Calculated properties

Within DD-RSH-CAM, an interstitial Cr atom in rhombohedral AlF$_3$ (remark: a lower state may be missing; less sure for a partly filled d or f shell; an unsure finite-size correction; the carriers may be the host's own; a charge may not be stable; the host's gap may be too wide; the guest may have taken a host atom's site; this method missed its lab check) is found to have a (5+/3+) thermodynamic transition level above the valence band edge of 1.70 eV and a (5+/3+) thermodynamic transition level below the conduction band edge of 13.82 eV. P substituting for O in sapphire (Al$_2$O$_3$) (total magnetic moment 1 μB for q = +4 and 0 μB for q = +3) was studied in DD-r²SCAN (remark: it has rearranged away from the named sites; an unsure charge correction), where its (4+/3+) thermodynamic transition level above the valence band edge equals 4.14 eV and its (4+/3+) thermodynamic transition level below the conduction band edge equals 6.01 eV. Within r²SCAN with HSE06 band edges, an interstitial Cu atom in orthorhombic ZrO$_2$ (zirconium oxide) (Pca2$_1$) (remark: a lower state may be missing; less sure for a partly filled d or f shell; the carriers may be the host's own; the host's gap may be too narrow) is found to have a (3+/2+) thermodynamic transition level above the valence band edge of 0.81 eV, a (3+/2+) thermodynamic transition level below the conduction band edge of 4.69 eV, a (2+/+) thermodynamic transition level above the valence band edge of 2.02 eV, a (2+/+) thermodynamic transition level below the conduction band edge of 3.48 eV, a (+/-) thermodynamic transition level above the valence band edge of 4.40 eV and a (+/-) thermodynamic transition level below the conduction band edge of 1.10 eV. Within DD-RSH-CAM, an interstitial Na atom in monoclinic YAl$_3$N$_4$ (yttrium aluminum nitride) (Cm) (alloy with ordered site occupancies) (remark: a lower state may be missing; this method missed its lab check) is found to have a (+/0) thermodynamic transition level above the valence band edge of 4.08 eV and a (+/0) thermodynamic transition level below the conduction band edge of 0.19 eV. Within r²SCAN+rVV10, chlorine atom replacing sulfur in a free-standing 2H-MoS$_2$ monolayer (remark: such values missed their lab check) is found to have a (+/0) thermodynamic transition level above the valence band edge of 1.15 eV, a (+/0) thermodynamic transition level below the conduction band edge of 0.61 eV, a charge-state transition energy E(+1/0) on the absolute vacuum scale of -5.01 eV, a (0/-) thermodynamic transition level above the valence band edge of 2.01 eV, a (0/-) thermodynamic transition level below the conduction band edge of -0.24 eV and a charge-state transition energy E(0/-1) on the absolute vacuum scale of -4.15 eV. Mg substituting for Ga in CuAu-I GaAlAs$_2$ (alloy with ordered site occupancies) was studied in DD-RSH-CAM + a hydrogenic model with r²SCAN's band mass (remark: this method missed its lab check), where its (0/-) thermodynamic transition level above the valence band edge equals 0.04 eV and its (0/-) thermodynamic transition level below the conduction band edge equals 1.99 eV. Within DFT (r2SCAN), Au substituting for Ga in wurtzite GaN (P6$_3$mc) (total magnetic moment 3 μB for q = +1 and 2 μB for q = 0) (remark: this method missed its lab check) is found to have a (+/0) thermodynamic transition level above the valence band edge of 0.46 eV and a (+/0) thermodynamic transition level below the conduction band edge of 1.91 eV. Within dielectric-dependent range-separated hybrid r²SCAN, an adatom of Hf on free-standing monolayer 2H-MoTe2 (remark: the defect holds the carrier little better than the perfect sheet does; the same atoms are lower as another defect; such values missed their lab check) is found to have a (0/-) thermodynamic transition level above the valence band edge of 1.73 eV, a (0/-) thermodynamic transition level below the conduction band edge of 0.18 eV and a charge-state transition energy E(0/-1) on the absolute vacuum scale of -3.67 eV. Within r²SCAN with HSE06 band edges, interstitial C in zinc-blende AlAs (F-43m) (remark: a lower state may be missing; a charge may not be stable) is found to have a (0/-) thermodynamic transition level above the valence band edge of 1.55 eV, a (0/-) thermodynamic transition level below the conduction band edge of 0.54 eV, a (-/2-) thermodynamic transition level above the valence band edge of 1.74 eV and a (-/2-) thermodynamic transition level below the conduction band edge of 0.35 eV. Within hybrid DFT (HSE06), tantalum atom replacing molybdenum in a free-standing 2H-MoSe$_2$ monolayer (remark: depends on the cell's size; such values missed their lab check) is found to have a (+/0) thermodynamic transition level above the valence band edge of -0.23 eV, a (+/0) thermodynamic transition level below the conduction band edge of 2.21 eV and a charge-state transition energy E(+1/0) on the absolute vacuum scale of -5.96 eV. Within hybrid DFT (HSE06), Pt substituting for Si in zinc-blende SiGe (ordered alloy, total magnetic moment 1 μB for q = +1 and 2 μB for q = 0) (remark: the same atoms are lower as another defect; the spin is unsure) is found to have a (+/0) thermodynamic transition level above the valence band edge of 0.34 eV and a (+/0) thermodynamic transition level below the conduction band edge of 0.76 eV. Ir substituting for Hf in monoclinic HfO$_2$ (P2$_1$/c) (total magnetic moment 0 μB for q = -1 and 1 μB for q = -2) was studied in DD-r²SCAN (remark: one charge is never the lowest (negative U)), where its (-/2-) thermodynamic transition level above the valence band edge equals 5.09 eV and its (-/2-) thermodynamic transition level below the conduction band edge equals 1.49 eV. Ge substituting for Al paired with B substituting for Al in wurtzite AlN (lowest-energy configuration for each charge state) was studied in DFT (r2SCAN) (remark: its two charges lie on unlike sites or axes; not checked against measurements), where its (+/-) thermodynamic transition level above the valence band edge equals 3.86 eV, its linear pressure coefficient of ε(+1/-1) − E$_{VBM}$ equals 40 meV/GPa and its pressure coefficient of the energy separation from the (+1/-1) level up to the CBM equals 2 meV/GPa. Interstitial Ni in hexagonal La2O3 (P-3m1) was studied in DD-RSH-CAM (remark: a lower state may be missing; less sure for a partly filled d or f shell; r2SCAN misplaces the host's 4f levels; the host's gap may be too wide; this method missed its lab check), where its (0/-) thermodynamic transition level above the valence band edge equals 5.58 eV and its (0/-) thermodynamic transition level below the conduction band edge equals 0.70 eV. B substituting for O in anatase TiO$_2$ was studied in r²SCAN with HSE06 band edges + a hydrogenic model with r²SCAN's band mass (remark: the host's gap is unsure), where its (4+/3+) thermodynamic transition level above the valence band edge equals 3.56 eV, its (4+/3+) thermodynamic transition level below the conduction band edge equals 0.07 eV, its (3+/2+) thermodynamic transition level above the valence band edge equals 3.59 eV, its (3+/2+) thermodynamic transition level below the conduction band edge equals 0.04 eV, its (2+/+) thermodynamic transition level above the valence band edge equals 3.62 eV and its (2+/+) thermodynamic transition level below the conduction band edge equals 0.02 eV. Ga replacing one Ge atom in isolated 1L puckered GeS was studied in rev-vdW-DF2 (remark: such values missed their lab check), where its (+/0) thermodynamic transition level above the valence band edge equals 0.38 eV, its (+/0) thermodynamic transition level below the conduction band edge equals 1.27 eV, its charge-state transition energy E(+1/0) on the absolute vacuum scale equals -4.77 eV, its (0/-) thermodynamic transition level above the valence band edge equals 0.84 eV, its (0/-) thermodynamic transition level below the conduction band edge equals 0.81 eV and its charge-state transition energy E(0/-1) on the absolute vacuum scale equals -4.32 eV. Within hybrid DFT (HSE06), P substituting for W in 2H-WSe$_2$ (remark: this method missed its lab check) is found to have a (0/-) thermodynamic transition level above the valence band edge of 0.51 eV and a (0/-) thermodynamic transition level below the conduction band edge of 1.01 eV. Within r²SCAN with HSE06 band edges, S substituting for O in zircon-type HfSiO$_4$ (remark: the host's gap may be too narrow; the carriers probably lie mostly on the host's atoms) is found to have a (0/2-) thermodynamic transition level above the valence band edge of 6.05 eV and a (0/2-) thermodynamic transition level below the conduction band edge of 1.19 eV. C substituting for Ti in tetragonal BaTiO$_3$ was studied in hybrid DFT (HSE06) (remark: the perfect host is probably unstable at 0 K; the host's gap is unsure), where its (4+/3+) thermodynamic transition level above the valence band edge equals 0.44 eV and its (4+/3+) thermodynamic transition level below the conduction band edge equals 2.92 eV. Y on As's site in monoclinic As2Se3 (P21/c) (on the 4e site with 3 Se neighbours at a mean 2.42 Å) was studied in r²SCAN+rVV10 with HSE06 band edges (remark: less sure for a partly filled d or f shell), where its (2+/0) thermodynamic transition level above the valence band edge equals 0.33 eV and its (2+/0) thermodynamic transition level below the conduction band edge equals 1.67 eV. Within hybrid DFT (HSE06), an interstitial Mo atom in cubic Y$_2$O$_3$ (remark: a lower state may be missing; less sure for a partly filled d or f shell; an unsure finite-size correction; the host's gap may be too narrow; this method missed its lab check) is found to have a (6+/5+) thermodynamic transition level above the valence band edge of 0.72 eV and a (6+/5+) thermodynamic transition level below the conduction band edge of 4.94 eV. Mg substituting for Zr in orthorhombic HfZrO$_4$ (hafnium zirconium oxide) (Cmmm) was studied in hybrid DFT (HSE06) (remark: the host's gap may be too narrow), where its (2+/+) thermodynamic transition level above the valence band edge equals 0.39 eV and its (2+/+) thermodynamic transition level below the conduction band edge equals 4.93 eV. Within r²SCAN with HSE06 band edges, Li on C's site in C (Fd-3m) (remark: an unsure finite-size correction; the host's gap may be too narrow) is found to have a (-/2-) thermodynamic transition level above the valence band edge of 3.44 eV, a (-/2-) thermodynamic transition level below the conduction band edge of 1.86 eV, a (2-/3-) thermodynamic transition level above the valence band edge of 4.47 eV and a (2-/3-) thermodynamic transition level below the conduction band edge of 0.83 eV. P substituting for O in monoclinic InGaZnO$_4$ (indium gallium zinc oxide) (P2/m) (ordered-cation cell, O site, neighbours 3 In + 1 Zn, d$_{avg}$ = 2.12 Å, M = 0 μB (q = +7), M = 1 μB (q = +6), metastable at q = +7) was studied in hybrid DFT (HSE06) (remark: it has rearranged away from the named sites; one charge is never the lowest (negative U); an unsure charge correction), where its (7+/6+) thermodynamic transition level above the valence band edge equals 0.60 eV and its (7+/6+) thermodynamic transition level below the conduction band edge equals 2.42 eV. Cu substituting for Mg in periclase (MgO) was studied in hybrid DFT (HSE06) (remark: less sure for a partly filled d or f shell; the host's gap may be too narrow; this method missed its lab check), where its (+/0) thermodynamic transition level above the valence band edge equals 1.36 eV, its (+/0) thermodynamic transition level below the conduction band edge equals 5.18 eV, its (0/-) thermodynamic transition level above the valence band edge equals 3.83 eV and its (0/-) thermodynamic transition level below the conduction band edge equals 2.71 eV. Sn-site Ge in free-standing SnO single layer was studied in r²SCAN+rVV10 + SOC (remark: an unsure charge correction; such values missed their lab check), where its (-/2-) thermodynamic transition level above the valence band edge equals 3.72 eV, its (-/2-) thermodynamic transition level below the conduction band edge equals -0.31 eV, its charge-state transition energy E(-1/-2) on the absolute vacuum scale equals -2.14 eV, its (2+/0) thermodynamic transition level above the valence band edge equals 0.14 eV, its (2+/0) thermodynamic transition level below the conduction band edge equals 3.27 eV and its charge-state transition energy E(+2/0) on the absolute vacuum scale equals -5.72 eV. Within r²SCAN with HSE06 band edges, interstitial F in α-Ga2O3 (R-3c) (remark: a lower state may be missing; a charge may not be stable; the host's gap may be too narrow; the carriers probably lie mostly on the host's atoms; the guest may have taken a host atom's site) is found to have a (3+/2+) thermodynamic transition level above the valence band edge of 0.82 eV, a (3+/2+) thermodynamic transition level below the conduction band edge of 3.81 eV, a (2+/+) thermodynamic transition level above the valence band edge of 0.98 eV and a (2+/+) thermodynamic transition level below the conduction band edge of 3.66 eV. Ni atom adsorbed on the surface of a freestanding 1T-HfS$_2$ monolayer was studied in r²SCAN+rVV10 (remark: such values missed their lab check), where its (2+/+) thermodynamic transition level above the valence band edge equals -0.21 eV, its (2+/+) thermodynamic transition level below the conduction band edge equals 1.84 eV, its charge-state transition energy E(+2/+1) on the absolute vacuum scale equals -6.92 eV, its (+/0) thermodynamic transition level above the valence band edge equals 0.45 eV, its (+/0) thermodynamic transition level below the conduction band edge equals 1.18 eV and its charge-state transition energy E(+1/0) on the absolute vacuum scale equals -6.26 eV. Within G0W0 from r²SCAN + r²SCAN relaxation energies, W substituting for B in cubic BAs (F$\bar{4}$3m) (remark: spin-orbit coupling matters here, and is left out; less sure for a partly filled d or f shell; not converged with the cell's size; not checked against measurements) is found to have a (+/0) thermodynamic transition level above the valence band edge of 0.58 eV and a (0/-) thermodynamic transition level above the valence band edge of 1.38 eV. Ti substituting for Li in ferroelectric LiNbO$_3$ (R3c) was studied in DD-RSH-CAM (remark: less sure for a partly filled d or f shell; this method missed its lab check), where its (3+/2+) thermodynamic transition level above the valence band edge equals 4.21 eV and its (3+/2+) thermodynamic transition level below the conduction band edge equals 2.08 eV. Within r²SCAN with HSE06 band edges + a polaron self-interaction correction, an interstitial P atom in zinc-blende ZnSe (remark: a lower state may be missing; a charge may not be stable; the host's gap may be too narrow) is found to have a (0/-) thermodynamic transition level above the valence band edge of 1.65 eV and a (0/-) thermodynamic transition level below the conduction band edge of 0.77 eV. N substituting for O in low quartz (SiO$_2$) (total magnetic moment 2 μB for q = +1 and 1 μB for q = 0) was studied in DFT (r2SCAN) (remark: this method missed its lab check), where its (+/0) thermodynamic transition level above the valence band edge equals 0.53 eV and its (+/0) thermodynamic transition level below the conduction band edge equals 6.08 eV.